DFT results

Calculations on Al2RaTe4 in No. 66 with DFT-r2SCAN yield a ΔEf of -1.06 eV atom⁻¹. Calculations on EuSiF6 in No. 148 with r2SCAN+rVV10 yield a ΔEf of -3.75 eV atom⁻¹.